Computed values

compound, case, method, remark, result
amorphous Al2O3 surface bearing 7.2 OH groups per nm², "MoF6 adsorbed on a full inhibitor layer of acetic acid (bound by AcOH + OH* → C2H3O2* + H2O; 5.4 per nm²), surface cell area 1.11 nm²", transition-state theory on r²SCAN+rVV10, "not checked against measurements; one patch of a glass that a learned potential made; the inhibitors move aside, over an unknown barrier; the reference layer relaxed to a lower form; the slab has a lower form; with estimated vibrations", log10 of the rate constant of molecular desorption in s⁻¹ (250 °C) 12.0
bare Cu(111) slab, "reaction [C6H6N]* + SiH2(NEt2)2 → NEt2* + [C6H6N]SiH2(NEt2) (SiH2(NEt2)2 = bis(diethylamino)silane) at a full inhibitor layer of aniline (bound by aniline → C6H6N* + ½ H2; 5.4 per nm²), surface cell area 1.48 nm²", r²SCAN+rVV10, "not checked against measurements; a higher saddle may lie on the way; a surface atom is drawn up, over an unknown barrier; an unconfirmed saddle; the top may be a constrained point on the way into the layer", transition-state energy (relative to the separated reactants) 2.42 eV; activation barrier (from the adsorbed state) 2.95 eV
amorphous HfO2 surface bearing 6.7 OH groups per nm², "reaction O-H* + Mo(NMe2)4 → O-Mo(NMe2)3* + HNMe2 (Mo(NMe2)4 = tetrakis(dimethylamido)molybdenum), 1.19 nm² supercell, gas pressure 10 Pa", transition-state theory on rev-vdW-DF2//r²SCAN+rVV10, this method missed its lab check on sticking probabilities; a spin crossing wasn't calculated; a structure isn't fully relaxed; its electronic state is in doubt; one patch of a glass that a learned potential made; the path was followed in a higher electronic state, Arrhenius activation energy of the reaction from the adsorbed state (250 °C) 0.09 eV; log10 of the rate constant of the reaction from the adsorbed state in s⁻¹ (250 °C) 12.3
"amorphous WO3 with 4.1 OH per nm² (a model of tungsten's native oxide), carrying the product of O-H* + Ru(C6H6)(chd) → O-Ru(C6H6)(chd·H)*", "reaction Ru(C6H6)(chd·H)* + H2 → RuH(C6H6)* + chd·H2, 1.46 nm² supercell, gas pressure 10 Pa", transition-state theory on r²SCAN+rVV10, not checked against measurements; a lower path may exist; one patch of a glass that a learned potential made; with estimated vibrations, log10 of the prefactor of the reaction from the adsorbed state in s⁻¹ (250 °C) 11.6; log10 of the rate constant of the reaction from the adsorbed state in s⁻¹ (250 °C) 5.7
bare Ru(0001) slab, "reaction Cu(hfac)2 → Cu(hfac)* + hfac* (Cu(hfac)2 = bis(hexafluoroacetylacetonato)copper), surface cell area 1.57 nm²", r²SCAN+rVV10, this method missed its lab check on barriers; a higher saddle may lie on the way; an unconfirmed saddle, transition-state energy (relative to the separated reactants) -4.52 eV
bare W(110), "reaction Hf(NMe2)4 → Hf(NMe2)3* + NMe2* (Hf(NMe2)4 = tetrakis(dimethylamido)hafnium) at a full inhibitor layer of chlorotrimethylsilane (bound by SiMe3Cl → SiC3H9* + Cl*; 2.0 per nm²), 1.48 nm² cell, gas at 10 Pa", transition-state theory on rev-vdW-DF2//r²SCAN+rVV10, "not checked against measurements; a product has no bond to the surface, and might desorb; from a constrained structure, not a true saddle; the inhibitors move aside, over an unknown barrier; the product can fall back, so it assumes a further step that takes 1 s; the top may be a constrained point on the way into the layer; with estimated vibrations", "log10 of the net rate per site in s⁻¹, ignoring competing reactions (150 °C) -9.4"
"methyl-terminated amorphous SiO2 with residual OH (2.8 Si-CH3 and 1.4 OH per nm²), a model of SiOCH", "reaction O-H* + Co(iPr-amd)2 → O-Co(iPr-amd)* + HiPr-amd (Co(iPr-amd)2 = bis(N,N'-diisopropylacetamidinato)cobalt) at a full inhibitor layer of (dimethylamino)trimethylsilane (bound by SiMe3(NMe2) + H* → SiC3H9* + C2H7N; 0.7 per nm²), 1.45 nm² supercell, gas pressure 10 Pa", transition-state theory on optB88-vdW//r²SCAN+rVV10, "not checked against measurements; from a constrained structure, not a true saddle; its electronic state is in doubt; one patch of a glass that a learned potential made; the slab may have a lower form; with estimated vibrations", log10 of the reverse rate constant in s⁻¹ (250 °C) 8.4
"TiN (100), bare", "reaction Mo(CO)6 → Mo(CO)5* + CO* at a full inhibitor layer of octylphosphonic acid (bound by OctPO3H2 → PC8H18O3* + ½ H2; 5.0 per nm²), less one molecule per cell,, 1.78 nm² supercell, gas pressure 10 Pa", transition-state theory on r²SCAN+rVV10, "not checked against measurements; a surface atom is drawn up, over an unknown barrier; from a constrained structure, not a true saddle; its electronic state is in doubt; the final products' energy is unknown; with estimated vibrations", "log10 of the net rate per site in s⁻¹, ignoring competing reactions (150 °C) -78.4; log10 of the net rate per site in s⁻¹, ignoring competing reactions (250 °C) -63.8; log10 of the net rate per site in s⁻¹, ignoring competing reactions (350 °C) -53.8"
hydroxylated wurtzite ZnO(0001) (5.6 bridging OH/nm²), "reaction O-H* + HfCl4 → O-HfCl3* + HCl at a full inhibitor layer of butanethiol (bound by BuSH + OH* → C4H9S* + H2O; 5.5 per nm²), less one molecule per cell,, 1.44 nm² supercell, gas pressure 10 Pa", transition-state theory on optB88-vdW//r²SCAN+rVV10, "not checked against measurements; from a constrained structure, not a true saddle; other bonds change too; the polar slab has an unscreened field; the top may be a constrained point on the way into the layer; with estimated vibrations", "log10 of the net rate per site in s⁻¹, ignoring competing reactions (150 °C) -0.3; log10 of the net rate per site in s⁻¹, ignoring competing reactions (250 °C) -0.4; log10 of the net rate per site in s⁻¹, ignoring competing reactions (350 °C) -0.5"
"model native oxide of Mo: a-MoO3, 4.1 OH nm⁻²", "reaction Ru(cymene)(chd) → C16H21Ru* + H* (by C-H scission; Ru(cymene)(chd) = (1,3-cyclohexadiene)(p-cymene)ruthenium), surface cell area 1.46 nm²", rev-vdW-DF2//r²SCAN+rVV10, not checked against measurements; its electronic state is in doubt; one patch of a glass that a learned potential made, "reaction energy (from the separated reactants to the adsorbed products, with the surface annealed) -1.24 eV"
"disordered RuO2 layer on Ru(0001), with 3.8 OH per nm² (a model of ruthenium's native oxide)", "reaction [C5H7O2]* + Ru(tmm)(CO)3 → [C5H7O2]Ru(tmm)(CO)2* + CO (Ru(tmm)(CO)3 = tricarbonyl(trimethylenemethane)ruthenium) at a full inhibitor layer of acetylacetone (enol) (bound by Hacac + OH* → C5H7O2* + H2O; 2.5 per nm²), less one molecule per cell,, surface cell area 1.57 nm²", optB88-vdW//r²SCAN+rVV10, "not checked against measurements; a structure isn't fully relaxed; from a constrained structure, not a true saddle; its electronic state is in doubt; one patch of a glass that a learned potential made; the true top may be higher", transition-state energy (relative to the separated reactants) 1.62 eV
Mo(110) + (2×1)-O(3-fold hollow) at θ = 1/2, "reaction Ru(EtCp)2 → C14H17Ru* + H* (by C-H scission, on the surface's metal atoms; Ru(EtCp)2 = bis(ethylcyclopentadienyl)ruthenium) at a full inhibitor layer of (dimethylamino)trimethylsilane (bound by SiMe3(NMe2) → SiC3H9* + C2H6N*; 1.1 per nm²), less one molecule per cell,, 1.82 nm² supercell, gas pressure 10 Pa", transition-state theory on rev-vdW-DF2//r²SCAN+rVV10, not checked against measurements; assumes that the H is carried off; with estimated vibrations, "log10 of the net rate per site in s⁻¹, ignoring competing reactions (150 °C) 1.5; log10 of the net rate per site in s⁻¹, ignoring competing reactions (250 °C) 1.0; log10 of the net rate per site in s⁻¹, ignoring competing reactions (350 °C) 0.7"
hydroxylated rutile SnO2(110) with terminal and bridging OH at 4.7 and 4.7 per nm² respectively, "reaction O-H* + MoCl5 → O-MoCl4* + HCl at a full inhibitor layer of (dimethylamino)trimethylsilane (bound by SiMe3(NMe2) + H* → SiC3H9* + C2H7N; 2.3 per nm²), 1.29 nm² supercell, gas pressure 10 Pa", transition-state theory on rev-vdW-DF2//r²SCAN+rVV10, "not checked against measurements; a higher saddle may lie on the way; from a constrained structure, not a true saddle; sensitive to the slab's thickness; with estimated vibrations", Arrhenius activation energy of the reaction from the adsorbed state (400 °C) 2.13 eV; log10 of the rate constant of the reaction from the adsorbed state in s⁻¹ (400 °C) -3.8; log10 of the reaction probability per collision (400 °C) -18.9
"OH-terminated wz-CoO(0001), 5.7 bridge-bonded OH per nm², a model for cobalt's native oxide", "Mo(C6H6)2 adsorbed, surface cell area 1.40 nm²", r²SCAN+rVV10, -, "change in the cell's dipole moment on adsorption (positive if its positive end points outward) 0.51 e Å; zero-point correction to the adsorption energy 0.02 eV; harmonic entropy of adsorption (250 °C, 1 bar) -165 J/(mol K)"
"hydroxylated hexagonal La2O3(0001), with 10.0 OH per nm²", "reaction [C4H9S]* + MoO2Cl2 → Cl* + [C4H9S]MoO2Cl at a full inhibitor layer of butanethiol (bound by BuSH + OH* → C4H9S* + H2O; 5.8 per nm²), 1.20 nm² cell", optB88-vdW//r²SCAN+rVV10, "not checked against measurements; other bonds change too; the slab has a lower form; the surface has many forms, and lower ones may exist", reaction energy (from the separated reactants to the separated products) -0.14 eV